Calculated properties

When an In atom (bonded to 6 O at 2.08 to 2.58 Å) in amorphous indium gallium zinc oxide with an atomic ratio of In:Ga:Zn = 10:1:1 (pristine, quenched model 5) is calculated with LAK on r2SCAN geometries (remark: such values missed their lab check, which had only other elements; a learned potential made the glass), the ¹¹⁵In quadrupole coupling C_Q (eQV_zz/h) is -327 MHz.
We ran DD-PBE0 on HSE06 geometries on the chlorine–scandium complex (Cl_O–Sc_Zr) in monoclinic ZrO2 in No. 14 (charge +1, spin 1/2, on the O site with 3 Zr at a mean 2.09 Å, about C1 symmetry, nucleus: Zr with 7 O at 2.04 to 2.27 Å, 2.18 Å from the atom with the most spin) (remark: this charge is never the stable one; the isotropic part lacks core polarization) and found that its b(⁹¹Zr) (axial hf coupling, A∥ = a + 2b) is 0.52 MHz.
We ran r2SCAN+rVV10 on one triplet O2 molecule in amorphous Nb2O5 (at one cell's lowest site, centred 2.68 Å from the nearest atom of the undisturbed glass, closest contact O to O 2.68 Å) (remark: not checked against measurements; a learned potential made the glass; the search can miss sites where the gas takes an electron or reacts) and found that its solution energy E_sol (gas-phase reference, negative = bound) is -0.13 eV and its E_sol(with ZPE) − E_sol(without ZPE) is 0.04 eV.
When the reaction CH3CH2I* → C2H5* + I* on Ru(0001) precovered with 2.9 PF3 per nm² (1.02 nm² cell) is calculated with RPBE//rev-vdW-DF2, the activation barrier relative to the adsorbed reactant is 0.79 eV, the reverse Ea relative to isolated adsorbed products is 1.99 eV and the ΔEa,app (covered − clean), with gas-phase reference states is 0.71 eV.
We ran r2SCAN+rVV10 on a Ti atom (in C4H12N2Ti; bonded to 2 N, and to 3 W of the surface) of the adsorbed product of the step Ti(NMe2)3* → Ti(NMe2)2* + NMe2* (earlier: Ti(NMe2)4 dissociates at its bond to NMe2) on bare W(110) slab (0.88 nm⁻² coverage) (remark: the product may have lower forms) and found that its shortest Ti–N bond is 1.94 angstrom, its longest Ti-N bond distance is 2.08 angstrom, its length of the shortest bond from titanium to surface tungsten is 2.63 angstrom, its d_max(Ti–W_surf) is 3.10 angstrom and its vertical offset Δz from the highest non-H atom of the pre-adsorption surface is 2.2 angstrom.
When one impact of a neutral 50 eV Ne atom on bare monoclinic HfO2(-111) (incident along the normal, on a line that passes 0.80 Å from O 1.2 Å below the top and 1.59 Å from Hf 1.2 Å below the top, slab at 0 K, depths below the host's highest atom, negative above it) is calculated with r2SCAN molecular dynamics (remark: one trajectory, not a mean), the kinetic energy of the impinging particle at a simulation time of 0.6 fs is 50.02 eV, the kinetic energy of the impinging particle at a simulation time of 3.6 fs is 50.01 eV, the kinetic energy of the impinging particle at a simulation time of 6.5 fs is 49.80 eV, the kinetic energy of the impinging particle at a simulation time of 9.5 fs is 47.86 eV, the kinetic energy of the impinging particle at a simulation time of 12.7 fs is 36.14 eV and the kinetic energy of the impinging particle at a simulation time of 14.1 fs is 27.40 eV.
We ran transition-state theory with Eckart tunneling on ωB97M-V//ωB97X-D3(BJ) on the homogeneous gas-phase protolytic reaction between NbF2I3 and HI producing NbFI4 and HF (remark: this method missed its lab check on rates) and found that its log10 k at 100 °C (high-pressure limit, k in cm³ molecule⁻¹ s⁻¹) is -22.6, its log10 k at 200 °C (high-pressure limit, k in cm³ molecule⁻¹ s⁻¹) is -20.7, its log10 k at 300 °C (high-pressure limit, k in cm³ molecule⁻¹ s⁻¹) is -19.5 and its log10 k at 400 °C (high-pressure limit, k in cm³ molecule⁻¹ s⁻¹) is -18.5.
We ran r2SCAN+rVV10//rev-vdW-DF2 on the cleavage reaction N2H4(a) → 2 NH2(a) on the PF3-covered Rh(111) facet (3.0 PF3 per square nanometre) (1.01 nm² surface supercell) (remark: the same calculation in rev-vdW-DF2 missed its lab check on clean surfaces' barriers; the slab's lower magnetic state isn't used) and found that its activation barrier relative to the adsorbed reactant is 0.61 eV, its reverse Ea relative to isolated adsorbed products is 1.91 eV and its ΔEa,app (covered − clean), with gas-phase reference states is -0.12 eV.
We ran LAK on r2SCAN geometries on an In atom (bonded to 6 O; 3.75 Å from the defect) at an O vacancy holding one H (charge -1; as H on metal; the missing O was bonded to 4 In; nearest metals In at 1.7 Å, In at 2.3 Å, In at 2.4 Å, In at 2.7 Å and In at 3.2 Å) in a-InGaO (In:Ga = 3:1) (remark: such values missed their lab check, which had only other elements; a learned potential made the glass; it may ionize in a larger cell; metals trap two of the electrons, and in HSE06 such forms are almost never as stable as charge +1) and found that its ¹¹⁵In quadrupole coupling C_Q (eQV_zz/h) is 174 MHz.
We ran binary-encounter-Bethe (BEB) theory on G0W0 levels//ωB97X-D3(BJ) on gaseous BFI (name: fluoroiodoboron) (remark: not checked against measurements) and found that its total electron-impact ionization cross section at 70 eV is 8.06 Å², its total electron-impact ionization cross section at 100 eV is 7.65 Å², its total electron-impact ionization cross section at 200 eV is 5.91 Å², its total electron-impact ionization cross section at 500 eV is 3.43 Å² and its total electron-impact ionization cross section at 1000 eV is 2.08 Å².
We ran ωB97M-V//r2SCAN+rVV10 on the ligand transfer F* + B(CH3)3 → CH3* + BF(CH3)2, which hands CH3 to a top Mg atom (originally bonded to 5 F) on MgF2(110) (1.58 nm² cell) (remark: r2SCAN+rVV10 missed its lab check on barriers; a lower path may exist; the product has a lower form) and found that its maximum energy climb along the path through desorption, from any state to a later one is 3.12 eV.
We ran LAK on r2SCAN geometries on an In atom (neighbours O at 2.12, 2.14, 2.16, 2.19, 2.27 and 2.34 Å; nearest metal Zn at 2.89 Å; 4.63 Å from the defect) at an O vacancy with one H 3.0 Å away (charge 0; as H on metal; the missing O was bonded to 1 In, 1 Ga and 1 Zn; the metals nearest to the vacant site are Zn at 1.7 Å, In at 2.1 Å, Ga at 2.5 Å, Zn at 3.2 Å and Zn at 3.5 Å) in amorphous InGaZnO4 (cooled at 270 K/ps) (remark: not checked against measurements; a learned potential made the glass; the isotropic part lacks core polarization; this form is never the stable one in HSE06) and found that its ¹¹⁵In hyperfine tensor average (Axx + Ayy + Azz)/3 is 42.2 MHz, its smallest-magnitude principal value of the ¹¹⁵In hyperfine tensor is 41.6 MHz, its ¹¹⁵In A-tensor principal value (middle by absolute value) is 42.0 MHz and its A_max(¹¹⁵In) (hyperfine principal value of largest magnitude) is 43.1 MHz.
We ran optB88-vdW//rev-vdW-DF2 on the reaction Co(tmeda)Cl2* → CoCl2* + tmeda* on Si-terminated CoSi2(111) precovered with 2.7 N(CH3)2 per nm² (1.49 nm² cell, tmeda: tetramethylethylenediamine) (remark: the same calculation in rev-vdW-DF2 missed its lab check on clean surfaces' barriers; DFT didn't follow the whole path; further bonds break past the saddle) and found that its transition-state energy relative to the gas-phase reactant is -1.20 eV.
When the aqueous cleavage of the Si-N bond of Si(NH2)2(OH)-NHSiH3 (a cluster model of silicon nitride) by water (4 further explicit waters, in pure water, associative path) is calculated with LC-ωPBE-D3(BJ)/SMD//B3LYP-D4 (remark: this method missed its lab check), the Gibbs energy change ΔG for forming the prereaction complex from the separated reactants at 25 °C is 12.4 kJ mol⁻¹, the Gibbs free energy of the first transition state (Si-O bond formation) relative to the separated reactants at 25 °C is 55.5 kJ mol⁻¹, the ΔG(INT1, adduct) at 25 °C relative to separated reactants is 51.4 kJ mol⁻¹, the Gibbs energy ΔG at 25 °C of transition state 2 (2 hydrogen transfers) referenced to infinitely separated reactants is 49.2 kJ mol⁻¹, the ΔG(IM2) relative to isolated reactants (adduct, T = 25 °C) is -6.1 kJ mol⁻¹ and the Gibbs free energy of TS3 (H transfer) relative to the separated reactants at 25 °C is 31.4 kJ mol⁻¹.
When gaseous ClCN (name: cyanogen chloride) is calculated with binary-encounter-Bethe (BEB) theory on G0W0 levels//ωB97X-D3(BJ) (remark: this method missed its lab check), the peak electron-impact total ionization cross section (TICS) is 6.16 Å².
We ran HISS on a hydrogen interstitial in zircon-type ZrSiO4 (total magnetization (μB): 0 for q = +1, 1 for q = 0) (remark: one charge is never the lowest (negative U)) and found that its configuration-coordinate difference ΔQ between the q = +1 and q = 0 equilibrium geometries is 1.41 amu^½ Å and its largest shift in atomic position between the relaxed +1 and 0 charge states is 0.10 angstrom.
When the etch step *Ru + *Cl → RuCl(g) (the Ru is an adatom, and takes Cl from the terrace) on RuAl(110) with 1.0 Cl per nm² on its terrace (surface unit cell of 1.00 nm²) is calculated with RPBE//r2SCAN+rVV10 (remark: not checked against measurements; its electronic state is in doubt; r2SCAN+rVV10's magnetism here may be an artefact), the E_rxn to the adsorbed product state is -0.53 eV.
We ran LAK ΔSCF on r2SCAN geometries on a hydroxyl's O at interstitial H (charge -1; with two electrons trapped on metals) in amorphous indium gallium zinc oxide with an atomic ratio of In:Ga:Zn = 2:2:1 (remark: a learned potential made the glass; some sites may ionize in a larger cell; some sites aren't minima in HSE06; some sites include a lasting rearrangement of the glass; most sites are probably less stable than at charge +1) and found that its 1σ scatter in ΔEB(O 1s) over 33 sites is 0.50 eV.
We ran DD-PBE0 on HSE06 geometries on the silicon–silicon complex (Si_Hf–Si_Hf) in hafnon (HfSiO4) (charge +3, spin 3/2, about C1 symmetry, nucleus: Hf with 8 O at 2.04 to 2.33 Å, 4.05 Å from the atom with the most spin) and found that its atomic spin population (Voronoi partitioning) is -0.019 electrons.
When H interstitial in amorphous In-Ga-Zn-O (In:Ga:Zn = 2:1:3) (number of atoms: 162, sample index: 7) is calculated with HSE06 + transition-state theory with r2SCAN prefactors (remark: a learned potential made the glass; the activation energy is too high, to judge by measurements), the log10 of the pre-exponential factor of the diffusion coefficient in cm²/s, q = +1, from 100 to 400 °C is -1.8.
We ran r2SCAN+rVV10 with PBEsol's Born charges and ε∞ on a (110)-oriented SrTiO3/SrZrO3 perovskite superlattice (3 and 1 cation planes alternating, σ = 0, space group P21, pseudocubic a ≤ b, monodomain, T = 0 K, strain held fixed) (remark: this method missed its lab check; the cell is polar, so this may be a frozen ferroelectric's response; omits the quantum motion that keeps real SrTiO3 non-polar) and found that its isotropic average of the static dielectric tensor is 84.9, its out-of-plane static dielectric constant is 87.1, its static dielectric constant along a is 117, its static permittivity εb is 99.9 and its static dielectric constant along c is 38.3.
When Si-N bond breaking by OH⁻(aq) in SiCN modeled as a SiF3-NHSi(CH3)3 cluster (3 extra explicit H2O, [etchant] = 1 M, associative pathway) is calculated with ωB97M-V/C-PCM//B3LYP-D4 (remark: this method missed its lab check; another path, with a much lower barrier, may be taken instead; ωB97M-V's Si-N barriers are far below those from measured etch rates), the Gibbs free energy barrier at 25 °C (largest rise from the reactants or any preceding minimum) is 53.1 kJ mol⁻¹ and the log10 of the reaction rate per bond in 1/s from the Eyring equation at 25 °C with 1 M etchant is 3.5.
We ran PW6B95-D3(BJ)//ωB97X-D3(BJ) on the pre-reactive complex for gas-phase ligand exchange between MoI4 and BCl3 to form MoClI3 and BCl2I (total spin 1) (remark: not checked against measurements) and found that its H − H(separated reactants) at 298 K is -15.8 kJ mol⁻¹.
When an ordered monolayer of the phosphonic acid C4H11O3P (R-PO(OH)2 → RPO3H* + H*, R = butyl, H* on a surface anion) on clean RuO2(110) surface is calculated with optB88-vdW on rev-vdW-DF2 geometries (remark: not checked against measurements; r2SCAN+rVV10's magnetism here may be an artefact; a small difference, which magnifies errors; at one density or more, a proton has passed between the heads, so the equation gives their average form; at one density or more, without spin, though the layer may be magnetic), the reaction energy ΔEr per molecule inserted into the monolayer (from 2.55 to 3.40 molecules/nm², negative if downhill) is -1.9 eV.